First-principles data

* AlCa$_{2}$GeAs(010) slab (P2$_{1}$/m), 16.9 Å thick: PBEsol E$_{surf}$ 0.9 J/m2
* Sn$_{4}$MnTe$_{5}$(110) slab (I4), 13.8 Å thick: r2SCAN (remark: not the ground state) E$_{surf}$ 0.2 J/m2